First-principles data

r2SCAN predicts that Ag12ZnSn3 (P4/mmm) has a bulk modulus of 91 GPa.
r2SCAN gives NbCo3In2 (P4/mmm) a bulk modulus of 131 GPa.